{"formula": "calcium-ferrite-type CaGa2O4", "sg": "Pnma", "case": "Ag on Ca's site", "xc": "the study of a defect (r2SCAN, against HSE06's band edges)", "defect's formation energy in mid-gap, under the growth that favours it [eV]": 0.86}
{"formula": "magnesium boron nitride", "sg": "P4/mmm", "case": "zinc at the boron position", "xc": "the study of a defect (r2SCAN, against HSE06's band edges)", "defect's formation energy in mid-gap, under the growth that favours it [eV]": 1.32, "defect's formation energy in mid-gap on its cheapest site, under the growth that favours it [eV]": 1.32}
{"formula": "beta-InSe", "case": "Hᵢ", "xc": "the study of a defect (r2SCAN+rVV10, against HSE06's band edges)", "defect's formation energy in mid-gap, under the growth that favours it [eV]": 1.70}
{"formula": "strontium molybdenum oxide (Sr₃MoO₆)", "sg": "R3̄, No. 148", "case": "Ta_Mo", "xc": "the study of a defect (r2SCAN, against HSE06's band edges, with one trapped carrier's self-interaction removed)", "defect's formation energy in mid-gap, under the growth that favours it [eV]": 0.42}
{"formula": "ordered Hg₀.₂₅Zn₀.₇₅Se", "sg": "Pmn2₁, No. 31", "case": "Na_Zn", "xc": "the study of a defect (r2SCAN+rVV10, against HSE06's band edges)", "defect's formation energy in mid-gap, under the growth that favours it [eV]": 0.72, "defect's formation energy in mid-gap on its cheapest site, under the growth that favours it [eV]": 0.61}
{"formula": "CuHg2InSe4", "sg": "Cm", "case": "interstitial Li", "xc": "the study of a defect (r2SCAN+rVV10, against HSE06's band edges)", "defect's formation energy in mid-gap, under the growth that favours it [eV]": 0.16, "interstitial's formation energy in mid-gap, from its element [eV]": -1.80}
{"formula": "gallium bismuth phosphide (Ga₂BiP)", "sg": "I4̄2d, No. 122", "case": "Cdᵢ", "xc": "the study of a defect (r2SCAN+rVV10, against HSE06's band edges)", "defect's formation energy in mid-gap, under the growth that favours it [eV]": 2.19, "interstitial's formation energy in mid-gap, from its element [eV]": 2.19}
{"formula": "anatase (TiO₂)", "case": "Naᵢ", "xc": "the study of a defect (r2SCAN, against HSE06's band edges)", "defect's formation energy in mid-gap, under the growth that favours it [eV]": -0.16, "interstitial's formation energy in mid-gap, from its element [eV]": -1.60}
{"formula": "Zn(N3)2", "sg": "P21/c", "case": "Na on Zn's site", "xc": "the study of a defect (r2SCAN+rVV10, against HSE06's band edges)", "defect's formation energy in mid-gap, under the growth that favours it [eV]": -1.50}
{"formula": "Lu2Mo4O15", "sg": "P21/c", "case": "interstitial As", "xc": "the study of a defect (r2SCAN, against HSE06's band edges)", "defect's formation energy in mid-gap, under the growth that favours it [eV]": 1.68, "interstitial's formation energy in mid-gap, from its element [eV]": 0.65}
{"formula": "ordered Hf₀.₅Ti₀.₅O₂", "sg": "P1̄, No. 2", "case": "Agᵢ", "xc": "the study of a defect (r2SCAN, against HSE06's band edges)", "defect's formation energy in mid-gap, under the growth that favours it [eV]": 4.05, "interstitial's formation energy in mid-gap, from its element [eV]": 4.05}
{"formula": "zinc molybdenum oxide (Zn₃Mo₂O₉)", "sg": "P2₁/m, No. 11", "case": "Seᵢ", "xc": "the study of a defect (r2SCAN, against HSE06's band edges)", "defect's formation energy in mid-gap, under the growth that favours it [eV]": 2.46, "interstitial's formation energy in mid-gap, from its element [eV]": 2.46}